formula & case & functional & remark & result \\
\hline
dimer-reconstructed Si(100)-(2×1) surface with each dimer atom capped by one H & etch step (*Si)SiCl3 + Cl(g) → *Si• + SiCl4(g) (Cl• breaking the last Si-Si back bond; once the site has reacted with 2 HCl), 1.18 nm² cell & r2SCAN+rVV10 & its electronic state is in doubt; the saddle covers only a later part of the step & Si-Cl distance at the transition state (a bond that the reaction forms) 2.08 Å; Si-Si distance at the transition state (a bond that the reaction breaks) 2.73 Å; lower bound on the transition state's imaginary frequency 70 cm-1 \\
amorphous SiO$_{2}$ surface with OSiMe3 and OH coverages of 2.1 and 2.1 nm⁻², respectively & etch step (*O)3Si(OH) + HCl(g) → (*O)2SiCl(OH) + *OH (HCl breaking the Si-O back bond), at the Si that starts bonded to O at 1.61, O at 1.61, O at 1.62 and O at 1.65 Å, whose 1.65 Å bond breaks, 1.45 nm² cell & r2SCAN+rVV10 & one patch of a glass that a learned potential made; one site of one small amorphous model; the reference surface relaxed to a lower form & Si-Cl distance at the transition state (a bond that the reaction forms) 2.45 Å; O-H distance at the transition state (a bond that the reaction forms) 1.01 Å; Cl-H distance at the transition state (a bond that the reaction breaks) 1.93 Å; Si-O distance at the transition state (a bond that the reaction breaks) 1.91 Å \\